Simulation summary

When AlGdK₂Te₄ (I4̄2m, #121) is calculated with DFT (r2SCAN), the max. atomic moment is 7.05 μ_B, the saturation magnetization is 0.29 T and the magnetic energy difference ΔE = E_other − EFM (lowest-energy other order) is 0.0 meV per magnetic atom. We ran DFT (PBE) on RuCsO₄ (I4₁/a, #88) and found that its max. atomic moment is 0.36 μ_B, its saturation magnetization is 0.09 T, its spin polarization ratio at the Fermi energy (absolute value) is 100 % and its magnetic energy difference ΔE = E_other − EFM (lowest-energy other order) is 5 meV per magnetic atom.